unsupported 6-cation-layer ZrO2 (010) slab cleaved from the monoclinic P21/c phase, with 4 H2O taken up on each face per 27 Å² cell by r2SCAN+rVV10 (remark: not checked against measurements) -> surface stress σs parallel to the 5.13 Å side of the cell (+ tensile, − compressive) -0.38 N/m, transverse surface stress (90° to the 5.13 Å cell axis, tensile > 0) -1.17 N/m, absolute value of the shear surface stress τxy with x parallel to the 5.13 Å lattice vector 0.22 N/m